Calculated properties

- gas-phase ion-pair formation e⁻ + SnMe4 → SnMe3⁺ + CH3⁻ + e⁻: ωB97M-V//ωB97X-D3(BJ) (remark: not checked against measurements) thermochemical threshold energy at 0 K 9.25 eV
- gaseous WCl3: ωB97M(2)//PBE0-D3(BJ) energy of the broken-symmetry doublet relative to the quartet 50.1 kJ/mol
- MeNH2 adsorbed on Si(100)-(2×1), with one H on each dimer atom, 0.85 intact molecules per nm²: r2SCAN+rVV10 shortest nonbonded distance from adsorbate N to surface Si 3.38 Å, largest change in C-H bond length on adsorption -0.008 Å, largest change in N-H bond length on adsorption 0.001 Å, largest change in C-N bond length on adsorption 0.000 Å
- zinc-blende Ge₀.₅Si₀.₅, selenium on the germanium site, ordered approximant, q = +1 defect with 1 unpaired e⁻, 1E20 defects/cc, free-carrier scattering not included: PBEsol (partly with r2SCAN force constants) + T-matrix and Boltzmann transport (remark: the same calculation in r2SCAN missed its lab check on dopants that give free carriers; leaves out scattering by the defect's spin or reorientation; from a small supercell, whose images affect the defect strongly; the real, disordered material conducts heat much less well) lattice thermal conductivity at 200 K 64.4 W/(m K), lattice thermal conductivity at 400 K 37.9 W/(m K), lattice thermal conductivity at 600 K 27.6 W/(m K)
- C₂H₆ on the (101) face of low-cristobalite SiO₂ bearing 4.9 single silanol groups per nm², 0.61 intact molecules per nm²: ωB97M-V//r2SCAN+rVV10 (remark: the same calculation in r2SCAN+rVV10 missed its lab check) adsorption energy (negative if bound) -0.26 eV
- polar orthorhombic (Pca21) ZrO2 with Si on 6.25% of the cation sites, (111) film at -1% biaxial strain, one quasi-random Zr30Si2O64 cell, uniform polarization reversal through the tetragonal structure: HSE06 on r2SCAN+rVV10 geometries (remark: not checked against measurements; the reversed state isn't stable) barrier to reach the tetragonal phase 7.2 meV per formula unit
- reaction Ru(EtCp)2* → Ru(cyclo[C(CHCH3)CHCHCHCH])(EtCp)* + H* on Ru(0001) precovered with 7.5 O per nm², slab cell with a surface area of 1.59 nm²: rev-vdW-DF2 (remark: the barrier may be too high, as the path starts above the reactants' lowest state) C-H distance in the transition state (breaking bond) 1.66 Å, magnitude of the transition state's imaginary frequency (rigid slab) 864 cm-1, net Bader charge on the adsorbate in the transition state 0.19 e, zero-point correction to the forward barrier -0.14 eV
- GaInO₄Zn in P2/m, No. 10, zinc-on-gallium antisite defect next to aluminum on the gallium site, Ga and Zn ordered in rows, charge 0, spin 1/2, about Cs symmetry, nucleus: In with 6 O at 2.15 to 2.27 Å, 3.12 Å from the atom with the most spin: HSE06 (remark: the isotropic part lacks core polarization) isotropic ¹¹⁵In hyperfine coupling a -13.2 MHz, axial ¹¹⁵In hyperfine coupling b (A∥ = a + 2b) -0.63 MHz
- one added water molecule (whole or as two hydroxyls) in amorphous In-Ga oxide (In:Ga = 1:1), charge 0, as two hydroxyls, with O bonded to Ga at 1.87 Å, In at 2.08 Å, and O bonded to Ga at 2.03 Å, In at 2.17 Å: r2SCAN (remark: a learned potential made the glass) highest harmonic wavenumber of the defect's atoms, with the host held 3744 cm-1, mean Bader charge of that O -1.29 e
- gas-phase DI channel e⁻ + CoOI₂ → 2e⁻ + CoI₂⁺ + O: ωB97M-V//ωB97X-D3(BJ) (remark: not checked against measurements; a ground state's spin is unsure) thermochemical threshold energy at 0 K 11.31 eV
- amorphous SiO2 between W(110) electrodes with 1.8 more O per nm², Si atom (bonded to 2 O at 1.68 to 1.70 Å, 1 Si at 2.39 Å and 2 W at 2.52 to 2.74 Å; 2.0 Å into the amorphous SiO2 from the electrode's outer plane) in a stack: LAK ΔSCF on r2SCAN geometries (remark: atoms' shifts narrowly missed their lab check; one small model of the interface; the stack has a lower, rebuilt form; the oxide's binding energies are probably too high) core-level Si 2p binding energy (from the Fermi level, calibrated to one measured line) 101.19 eV
- splitting of CCHCHCHCHC* into CHCHCHC* and CHC* on the C54-TiSi₂(111) surface with silicon as the outermost layer: harmonic transition-state theory on optB88-vdW//rev-vdW-DF2 (remark: the same calculation in rev-vdW-DF2 missed its lab check on barriers; the surface itself rearranges; the barrier may be far too high, as the path may not begin at the reactant's lowest pose) log10 of the backward rate constant in s⁻¹ (300 °C, per site at unit coverages) 6.4